{"compound": "reaction Ir(C2H4)2(Cp)* + O* → Ir(cyclo[CCHCHCHCH])(C2H4)2* + OH* on Ir(111) precovered with 5.0 O per nm²", "system": "A = 1.61 nm²", "method": "rev-vdW-DF2", "remark": "this method missed its lab check on clean surfaces' barriers; a lower path, on which other bonds change too, may exist", "E_TS − E_IS, with the reactants adsorbed separately as the initial state [eV]": 0.59}
{"compound": "reaction Rh(CH2CHCHCH2)(Cp)* + O* → Rh(CH2CHCHCH2)* + cyclo[CH(O)CHCHCHCH]* on Rh(211)", "method": "RPBE//rev-vdW-DF2", "remark": "the path may rise further; a much lower path may exist; only an estimate, as no saddle converged", "E_TS − E_IS, with the reactants adsorbed separately as the initial state [eV]": 3.06}